First-principles data

Task: estimate the rev-vdW-DF2 result for SiCl4 adsorbed on Si-terminated PtSi(011) (axes b < a < c) precovered with 15.8 Si per nm² (1.58 nm² cell) (remark: the search may have missed a lower arrangement of the layer).
Answer: maximum Cl–Si bond distance in the adsorbate 2.04 Å